r²SCAN-D4/SMD//B3LYP-D4 predicts that the cleavage of the Ga–N bond by HF in water for the Ga(OH)2(H2O)-NH2 cluster model of GaN (pathway with the entering group first bound to the metal, at 1 M etchant with 3 more explicit waters) (remark: this method missed its lab check; the change with temperature is unreliable; the metal has fewer neighbors than in many solids, so may react far more easily than its film; the metal may hold too few waters; ωB97M-V's barriers on metals are below measured ones) has a log10 of the Eyring rate per bond in s⁻¹ (80 °C, 1 mol/L of etchant) of 7.1.

transition-state theory on r²SCAN+rVV10 gives the reaction Si-H* + aniline → Si-NHPh* + H2 on Si(100)-(2×1), with one NH2 and one H on each dimer, and every NH2 on the same side of the row (1.18 nm² cell, gas at 10 Pa) (remark: this method missed its lab check on sticking probabilities; with estimated vibrations) a log10 of the net rate per site in s⁻¹, ignoring competing reactions (150 °C) of -16.7, a log10 of the net rate per site in s⁻¹, ignoring competing reactions (250 °C) of -13.8, a log10 of the net rate per site in s⁻¹, ignoring competing reactions (350 °C) of -11.8 and a log10 of the net rate per site in s⁻¹, ignoring competing reactions (450 °C) of -10.4.

r²SCAN on r²SCAN+rVV10 geometries predicts that a surface Ru atom (bonded to H and 9 Ru; 1.2 Å below the adsorbate-free surface's top heavy atom; one of 3 alike) beside intact adsorbed Al(NMe2)3 on Ru(0001)-p(2×2)-O (θ = 1/4, hcp sites) (adsorption density 0.99 nm⁻²) has a Bader charge of Ru (ground state) of 0.01 e and a Bader charge of Ru (with the core hole, counting its charge) of -0.28 e.

rev-vdW-DF2//r²SCAN+rVV10 predicts that the reaction O-H* + TiCl4 → O-TiCl3* + HCl (first ligand exchange) on OH-terminated α-Al2O3(0001) with a bridging-OH coverage of 15.3 per nm² (1.37 nm² supercell) (remark: not checked against measurements) has an adsorption energy before reaction (negative if bound) of -0.88 eV, a reaction energy (from the separated reactants to the separated products) of -0.23 eV, a reaction energy (from the separated reactants to the separated products, at the best site found) of -1.17 eV, a reaction energy (from the separated reactants to the adsorbed products, before desorption) of -0.77 eV and a desorption energy of the gaseous product of 0.54 eV.

r²SCAN+rVV10 gives bis(cyclopentadienyl)dihydridomolybdenum adsorbed on clean TiN(100) (surface cell area 1.16 nm²) (remark: crowded by its periodic images; the adsorbed molecule has a nearly broken bond) a shortest distance from the molecule's Mo to the surface's N of 2.15 Å, a shortest distance from the molecule's C to the surface's Ti of 2.34 Å, a shortest distance from the molecule's H to the surface's Ti of 1.98 Å, an elongation of the molecule's most stretched Mo-C bond on adsorption of 103 % and a net Bader charge of the adsorbed molecule of -0.88 e.

a collision-limit estimate on r²SCAN-D4//PBE0-D3(BJ) predicts that the gas-phase reaction MgCp(nPr) → MgCp + nPr (remark: not checked against measurements) has a log10 of an upper bound on the high-pressure rate constant in s⁻¹ (200 °C) of -5.7, a log10 of an upper bound on the high-pressure rate constant in s⁻¹ (300 °C) of -1.5 and a log10 of an upper bound on the high-pressure rate constant in s⁻¹ (400 °C) of 1.5.

B2GP-PLYP-D3(BJ)//ωB97X-D3(BJ) predicts that Br⁻ formation from gaseous TeOBr2 by electron-induced ion-pair dissociation, leaving TeOBr⁺ (remark: not checked against measurements) has a thermochemical threshold energy at 0 K of 7.68 eV.

r2SCAN meta-GGA gives a B-on-Si substitution adjacent to an O vacancy defect in alpha-quartz silicon(IV) oxide (P3_221) (charge state +1) (remark: such values missed their lab check; an unsure alignment) an initial-state Si 2p binding-energy shift from the perfect crystal (one atom 5.0 Å from the defect's centre) of 0.51 eV, an initial-state O 1s binding-energy shift from the perfect crystal (one atom 5.2 Å from the defect's centre) of 0.41 eV, an initial-state Si 2p binding-energy shift from the perfect crystal (mean over 2 atoms 5.2 Å from the defect's centre) of 1.68 eV and an initial-state O 1s binding-energy shift from the perfect crystal (one atom 6.6 Å from the defect's centre) of 1.21 eV.

HSE06 hybrid DFT gives a C-on-O substitution in baddeleyite-type hafnium(IV) oxide (charge +3, spin 1/2, on the O site with 3 Hf at a mean 2.08 Å, about C1 symmetry, nucleus: Hf with 6 O at 2.02 to 2.28 Å and 1 C at 2.45 Å, 2.45 Å from the atom with the most spin) (remark: the isotropic part lacks core polarization) a principal ¹⁷⁷Hf hyperfine value (smallest in size) of 53.9 MHz, a principal ¹⁷⁷Hf hyperfine value (middle in size) of 54.1 MHz and a principal ¹⁷⁷Hf hyperfine value (largest in size) of 74.5 MHz.

LDA on r²SCAN+rVV10 geometries gives (0001)-oriented wurtzite AlN between short-circuited (110)-oriented VN electrodes (tFE = 8 cation layers, VN (rock salt) strained to the FE, abrupt interfaces, single domain) (remark: the same calculation in HSE06 missed its lab check; the electrode is strained by up to 7.3%; an electrode reconstructed) an electron barrier (interface that the polarization points away from) of 2.66 eV, an electron barrier (interface that the polarization points toward) of 2.21 eV, a hole barrier (interface that the polarization points away from) of 1.64 eV and a hole barrier (interface that the polarization points toward) of 2.10 eV.

r2SCAN meta-GGA gives an Er-on-Al substitution in monoclinic Al7 In1 N8 (Cm) (ordered-alloy cell, site 2a, N coordination number 4, mean interatomic distance to these N atoms 1.91 Å) a Bader charge of the Er atom (defect charge 0) of 1.90 e.

r2SCAN meta-GGA gives interstitial H in loosely packed, low-density amorphous InGaZnO4 (5.24 g/cm³) (-1 charge state, Ga–OH–In hydroxyl, d(Ga–O) = 1.85 Å, d(In–O) = 2.15 Å, d(H···O) = 1.67 Å to the next O) (remark: a learned potential made the glass; this method's wavenumbers just missed their lab check) a harmonic O-H stretch wavenumber of 3042 cm-1, a O-H bond length of 0.998 Å and a Bader charge of H of 0.64 e.

r²SCAN-D4//ωB97X-D3(BJ) gives the gas-phase ion-pair formation e⁻ + ZrMeF3 → ZrMeF2⁺ + F⁻ + e⁻ (remark: not checked against measurements) a thermochemical threshold energy at 0 K of 10.76 eV.

ωB97M-V//ωB97X-D3(BJ) gives removal of one neutral fluorine atom from gaseous SnH2F2⁻ to leave SnH2F⁻ (remark: not checked against measurements) a dissociation energy at 0 K of 3.57 eV.

DFT (PBEsol) gives polar orthorhombic (Pca21) ZrO2 with Ce on 6.25% of the cation sites ((001) film at 0% biaxial strain, one quasi-random Zr30Ce2O64 cell, single domain, axis 1 the long one and 3 along the polarization as counted from fluorite) (remark: not checked against measurements) a piezoelectric constant e33 of -1.65 C/m², a piezoelectric constant e31 of -1.49 C/m², a piezoelectric constant e32 of -1.80 C/m², a piezoelectric constant e15 of -0.21 C/m² and a piezoelectric constant e24 of 0.78 C/m².

rev-vdW-DF2 predicts that the reaction Zn(iPr-amd)* → Zn* + iPr-amd* on Cu(111) (iPr-amd: N,N'-diisopropylacetamidinate) (remark: the saddle has no imaginary mode on a rigid slab) has a Zn-N distance in the transition state (breaking bond) of 2.73 Å, a net Bader charge on the adsorbate in the transition state of -0.24 e and a zero-point correction to the forward barrier of 0.01 eV.

r2SCAN meta-GGA gives an O vacancy defect adjacent to H at an interstitial site in cubic red copper oxide (Pn-3m) (charge +1, D2d but nearly Td symmetry, local vibrational mode: the highest of 2, 2-fold degenerate) (remark: the H fills the vacancy) a harmonic wavenumber of 1318 cm-1, a harmonic wavenumber (72-site cell, one k-point) of 1289 cm-1 and a harmonic wavenumber (D in place of the defect's H) of 939 cm-1.

ωB97M-V//ωB97X-D3(BJ) gives gaseous MoCl(OEt) (name: chloro(ethoxo)molybdenum) a Mo 4d share of the extra electron's orbital in the relaxed anion of 73 %, a O 2p share of the extra electron's orbital in the relaxed anion of 14 %, a Cl 3p share of the extra electron's orbital in the relaxed anion of 8 % and a root-mean-square radius of the extra electron's orbital in the relaxed anion of 1.6 Å.

DFT (PBEsol) gives adsorbed atomic Ti on Al-terminated Al3Ti(110) (D0_22 structure) (non-reconstructed surface, lowest-γ termination) (remark: the same calculation in r2SCAN missed its lab check on pure metals' adatoms; its lowest form is Ti on Al's site plus Al adatom; a lower path may exist; uses lower magnetic states in which it wasn't relaxed) a migration barrier (across [-110]) of 1.30 eV, an activation energy of diffusion, formation plus migration (across [-110], stoichiometric crystal at 300 °C) of 2.75 eV and a migration barrier counted from the lowest metastable state on its path (across [-110]) of 0.76 eV.

r2SCAN meta-GGA gives V_O+NH near the interface of amorphous Al2O3 on amorphous InGa3Zn2O8 (0.3 Å into the a-InGa3Zn2O8 from interface 1) (remark: one site in one model; not checked against measurements) a binding energy (positive if bound) relative to a free NH radical (charge 0 before and after) of 4.51 eV.

ωB97M-V//ωB97X-D3(BJ) gives the gas-phase dissociation MoEtCl3⁺ (rearranged) → MoCl3⁺ + C2H5 (remark: not checked against measurements) a dissociation energy at 0 K of 3.00 eV.

PBEsol ΔSCF on r²SCAN+rVV10 geometries gives a C atom (in C4H9S; bonded to 3 H and C) of reacted BuSH (split into C4H9S (on Zr) and H (on O)) on hydroxylated m-ZrO2(-111) slab with 4.5 bridge-bonded OH per nm² of surface (adsorption density 0.75 nm⁻²) (remark: its lab check passed, but had no case like this; other products may be lower) a core-level C 1s binding energy (from the vacuum level of the adsorbate-free surface, calibrated to one measured line) of 289.15 eV.

rev-vdW-DF2 gives a layer of adsorbed NH on Mo/Si-terminated tetragonal MoSi2(110) (supercell area of 1.25 nm²) (remark: not checked against measurements; the surface itself rearranges; may be far too high, as forms that rebuild the surface were set aside) a mean formation energy per adsorbate (14.4 per nm², against NH3(g) and H2(g)) of 0.10 eV.

r²SCAN ΔSCF predicts that a Ga atom (neighbours O at 1.82, 1.88 and 1.94 Å; H at 1.58 Å; nearest metal Zn at 2.88 Å; 1.58 Å from the defect) at interstitial H (charge -1; as H on metal; nearest metals Ga at 1.6 Å, Ga at 1.9 Å, Ga at 2.6 Å, Zn at 2.7 Å and Zn at 3.2 Å) in amorphous oxide of Ga and Zn in the atomic ratio 2:1 (remark: not checked against measurements; a learned potential made the glass; usually not the lowest form at this charge; without the cell's charged background, about 0.2 eV higher per unit of positive charge) has a core-level Ga 2p binding-energy shift (relative to its element's mean in the defect-free film) of 0.20 eV.